First-principles data

compound	symmetry	system	functional	remark	result
Ga₂GeSe	I4̄2d	-	the study of doping limits (r2SCAN, against HSE06's band edges)	-	n-type doping limit (E_CBM − E_F) 0.14 eV; p-type dopability limit above the valence band edge 0.14 eV; lower of the two doping limits, each measured into the gap from its band edge 0.14 eV
Y₂Co₃Ru₃B₄	P2/m	-	DFT (r2SCAN)	-	enthalpy of formation -0.5 eV per atom
SrCa₆O(PO₄)₄	R3̄m	-	DFT (r2SCAN)	-	modulus of rigidity (G) 48 GPa; elastic modulus 124 GPa
K2SnBi	Pbcm	(230) surface	r2SCAN+rVV10	perhaps lowered by a distortion	specific surface energy 0.4 J/m^2